Simulation summary

When Cl on O's site in amorphous In-Ga oxide (In:Ga = 1:5) (at an O site originally bonded to Ga at 1.84 Å, Ga at 1.84 Å, Ga at 1.92 Å, Fermi level at the conduction band minimum, against ½Cl2 and ½O2) is calculated with HISS (remark: a learned potential made the glass; not checked against measurements; one site in one model; includes a lasting rearrangement of the glass), the formation energy (charge +1) is 3.47 eV and the formation energy (charge -1) is 2.76 eV. We ran RPBE//rev-vdW-DF2 on the OSiO adsorbate on the Al/Rh-terminated RhAl(110) facet (remark: the same calculation in rev-vdW-DF2 missed its lab check) and found that its formation energy (against H2O(g), SiH4(g) and H2(g)) is -1.60 eV. We ran rev-vdW-DF2 on cyclo[CH(SiH)CHCHCHCH] adsorbed on Co/Si-terminated CoSi2(110) (remark: this method missed its lab check) and found that its formation energy (against SiH4(g), CH4(g) and H2(g)) is 4.47 eV. We ran RPBE//rev-vdW-DF2 on the CH$_3$C(O)N/Co(0001) adsorption system (remark: the same calculation in rev-vdW-DF2 missed its lab check) and found that its formation energy (against CH4(g), NH3(g), H2O(g) and H2(g)) is 3.12 eV. When CHCO adsorbed on Mo(321) is calculated with optB88-vdW//rev-vdW-DF2 (remark: the same calculation in rev-vdW-DF2 missed its lab check), the formation energy (against CH4(g), H2O(g) and H2(g)) is 1.00 eV. We ran r2SCAN+rVV10//rev-vdW-DF2 on Ru(CH3C(CH2)CC(CH2)CH3)(EtCp) adsorbed on Ru(10-11) (remark: the same calculation in rev-vdW-DF2 missed its lab check; some starts fell apart, so it may be short-lived) and found that its formation energy (against Ru(s), CH4(g) and H2(g)) is 11.01 eV. When self-trapped holes (a peroxide at charge +2) in amorphous In-Ga-Zn oxide (In:Ga:Zn = 2:1:3) (on atoms within a few Å of an O site at the top of the valence band, originally bonded to Zn at 1.93 Å, Zn at 1.95 Å, Zn at 2.00 Å, In at 2.52 Å, Fermi level at the conduction band minimum, against the perfect film) is calculated with HSE (remark: a learned potential made the glass; not checked against measurements, and a related check on crystals missed; one site in one model), the formation energy (charge +2) is 2.73 eV. We ran optB88-vdW//rev-vdW-DF2 on CH$_2$NCH adsorbed on the Si-terminated (112) surface of tetragonal MoSi$_2$ (remark: the same calculation in rev-vdW-DF2 missed its lab check) and found that its formation energy (against CH4(g), NH3(g) and H2(g)) is 2.32 eV. We ran HSE06 (relaxed in HSE06) on O interstitial defect in amorphous InGaZnO$_4$, cooling rate = 270 K/ps (mean over sites, Fermi level at the conduction band minimum, against ½O$_2$) (remark: a learned potential made the glass; not checked against measurements, and a related check on crystals missed) and found that its formation energy (charge 0) is 0.89 eV, its formation energy (charge -1) is 0.09 eV and its formation energy (charge -2) is -1.26 eV. We ran RPBE//rev-vdW-DF2 on Nb(N(CH$_3$)$_2$)4 on Si-terminated NbSi$_2$(10-12) (remark: the same calculation in rev-vdW-DF2 missed its lab check) and found that its formation energy (against Nb(s), CH4(g), NH3(g) and H2(g)) is 9.33 eV. When missing O atom near the interface of amorphous Al$_2$O$_3$ with amorphous InGa$_3$Zn$_2$O$_8$ (a-Al$_2$O$_3$ side, 3.0 Å from interface 1, site with 3 Al nearest neighbors, Fermi level at the valence band maximum of a-InGa$_3$Zn$_2$O$_8$, O$_2$ molecule reference) is calculated with HISS (remark: one site in one model; not checked against measurements), the formation energy (charge +1) is 2.86 eV and the formation energy (charge 0) is 6.21 eV. When SiH$_2$CH$_3$ adspecies on the Si-terminated (011) surface of PtSi (cell axes b < a < c) is calculated with r2SCAN+rVV10//rev-vdW-DF2 (remark: the same calculation in rev-vdW-DF2 missed its lab check), the formation energy (against CH4(g), SiH4(g) and H2(g)) is -0.92 eV. When adsorbed SiCl on Rh(111) with preadsorbed CO at 7.9 per nm² (lateral cell area: 1.01 nm²) is calculated with r2SCAN+rVV10//rev-vdW-DF2 (remark: the same calculation in rev-vdW-DF2 missed its lab check on clean surfaces; the slab's lower magnetic state isn't used), the formation energy (against SiH4(g), HCl(g) and H2(g)) is -2.67 eV and the change in adsorption energy from the clean surface (positive if weaker) is 0.40 eV. When the CCHCH$_2$CCCH$_2$CHC/Ir(211) adsorption system is calculated with r2SCAN+rVV10//rev-vdW-DF2 (remark: the same calculation in rev-vdW-DF2 missed its lab check), the formation energy (against CH4(g) and H2(g)) is 7.70 eV. We ran r2SCAN+rVV10//rev-vdW-DF2 on the AlHF adsorbate on the Al/Co-terminated CoAl(110) facet (remark: the same calculation in rev-vdW-DF2 missed its lab check; the slab's lower magnetic state isn't used) and found that its formation energy (against Al(s) and HF(g)) is -3.65 eV. We ran r2SCAN+rVV10//rev-vdW-DF2 on AlH(dmap) adsorbed on Al/Ni-terminated NiAl(110) (dmap: 1-dimethylamino-2-propoxide) (remark: the same calculation in rev-vdW-DF2 missed its lab check) and found that its formation energy (against Al(s), CH4(g), H2O(g), NH3(g) and H2(g)) is 1.95 eV.